DFT results

1. tetragonal ZnAu2AgMg2Sc2 (P-4m2): r2SCAN perceptual lightness L* 75, CIELAB a* 4, b* 14, CIELAB chroma C* 14
2. hexagonal AlCuEr (P-62m): r2SCAN perceptual lightness L* 78, CIELAB a* 0.00, b* 0.00, CIELAB chroma C* 0.00
3. hexagonal Sn2Ni6P (P-62m): r2SCAN perceptual lightness L* 81, CIELAB a* -2, b* 7, CIELAB chroma C* 7
4. rhombohedral Sn2In3 (R-3m): r2SCAN perceptual lightness L* 95, CIELAB a* 0.00, b* 0.00, CIELAB chroma C* 0.00
5. cubic AlCoFeNb (F-43m): r2SCAN perceptual lightness L* 77, CIELAB a* -1, b* -3, CIELAB chroma C* 3
6. monoclinic ThTe2Cl2 (C2/m): r²SCAN+rVV10 perceptual lightness L* 66, CIELAB a* 0.00, b* 9, CIELAB chroma C* 9
7. MoPdAu (I4mm): r2SCAN perceptual lightness L* 80, CIELAB a* 8, b* 1, CIELAB chroma C* 8
8. tetragonal Al3Pd4La2Ca (P-4m2): r2SCAN perceptual lightness L* 79, CIELAB a* -3, b* 17, CIELAB chroma C* 17